Si, carbon interstitial next to substitutional sulfur (C_i–S_Si), +1 charge state, S = 1/2, symmetry close to Cs
functional: PBEsol on HSE06 geometries
remark: another electronic state than HSE06's
total spin population on the C atoms: 0.10 electrons
total spin population on the S atoms: 0.01 electrons
total spin population on the Si atoms: 0.90 electrons

4H-SiC, carbon-site vacancy next to oxygen replacing carbon (V_C–O_C), 4H host, one h and one k site of the C sublattice, -1 charge state, spin-1/2, near-Cs symmetry
functional: PBEsol on HSE06 geometries
total spin population on the C atoms: 0.33 electrons
total spin population on the O atoms: 0.03 electrons
total spin population on the Si atoms: 0.64 electrons

β-Si3N4 (P63/m), C on N's site next to interstitial O, charge +2, spin 1/2, on the N site with 3 Si at a mean 1.73 Å, about C1 symmetry
functional: hybrid DFT (HSE06)
total spin population on the C atoms: 0.70 electrons
total spin population on the N atoms: 0.17 electrons
total spin population on the O atoms: 0.05 electrons
total spin population on the Si atoms: 0.08 electrons

α-quartz SiO2 (P3221), C on Si's site next to Mg on Si's site, charge -1, spin 1/2, about C1 symmetry
functional: r2SCAN on HSE06 geometries
total spin population on the C atoms: 0.00 electrons
total spin population on the Mg atoms: 0.00 electrons
total spin population on the O atoms: 1.01 electrons
total spin population on the Si atoms: -0.01 electrons